First-principles data

When MgTaN₂ (P4/mmm) is calculated with r²SCAN, the density of states within about 0.2 eV of the Fermi level is 0.170 states/eV per atom and the mean Fermi velocity is 9.725 10⁵ m/s. We ran GGA-PBEsol on TiTaC₂(11-20) (R-3m) (4.6 Å film) and found that its density of states within about 0.2 eV of the Fermi level is 0.553 states/eV per atom. When MnP-type nickel monosilicide (Pnma) is calculated with r2SCAN+rVV10, the density of states within about 0.2 eV of the Fermi level is 0.253 states/eV per atom. When the (010) surface of FeCoB2 (Pmc21) (7.8 Å film) is calculated with GGA-PBEsol, the density of states within about 0.2 eV of the Fermi level is 0.776 states/eV per atom, the spin polarisation near the Fermi level is -27.01 % and the largest spin moment on one atom is 1.967 μB. When the (100) surface of PtNiSi2 (Pmn21) (3.5 Å film) is calculated with RPBE, the density of states within about 0.2 eV of the Fermi level is 0.634 states/eV per atom. We ran GGA-PBE on the (001) surface of CoNiAl2 (Cmcm) (6.1 Å film) and found that its density of states within about 0.2 eV of the Fermi level is 0.576 states/eV per atom and its largest spin moment on one atom is 0.000 μB. When indium(001) (Fm-3m) (21.6 Å film) is calculated with PW91 (remark: doubtful), the density of states within about 0.2 eV of the Fermi level is 0.485 states/eV per atom. When Ni₂AuSn(001) (Cmcm) (6.5 Å film) is calculated with GGA-PBEsol, the density of states within about 0.2 eV of the Fermi level is 0.662 states/eV per atom. We ran GGA-PBEsol on hexagonal tungsten mononitride(11-20) (P-6m2) (8.6 Å film) and found that its density of states within about 0.2 eV of the Fermi level is 0.547 states/eV per atom. We ran GGA-PBEsol on TiMoSi2 (P21/m) and found that its density of states within about 0.2 eV of the Fermi level is 0.547 states/eV per atom. We ran GGA-PBE on Ti₂CN(10-10) (P-3m1) (10.4 Å film) and found that its density of states within about 0.2 eV of the Fermi level is 0.573 states/eV per atom. We ran WC on the (110) surface of Na2CdPb (F-43m) (8.0 Å film) and found that its density of states within about 0.2 eV of the Fermi level is 0.414 states/eV per atom. When the (11-20) surface of HfZrCN (R3m) (8.1 Å film) is calculated with r²SCAN, the density of states within about 0.2 eV of the Fermi level is 0.241 states/eV per atom. When YCo2Ge2 (I4/mmm) is calculated with r2SCAN+rVV10, the density of states within about 0.2 eV of the Fermi level is 0.494 states/eV per atom. When a (010) film of CoTe2 (about 9 Å thick, with S for the outermost Te) is calculated with GGA-PBE, the density of states within about 0.2 eV of the Fermi level is 0.861 states/eV per atom. We ran GGA-PBEsol on a (110)-oriented film of LaCd (about 11 Å thick) and found that its density of states within about 0.2 eV of the Fermi level is 1.140 states/eV per atom.